Computed values

Calculations on TlSm (space group Pm$\bar{3}$m, no. 221) with GGA-PBEsol yield a formation energy of -0.47 eV/atom. With r²SCAN, we obtain for the (010) surface of In2HfSiO7 (space group Cm) (13.2 Å film) an ionization potential of 7.07 eV.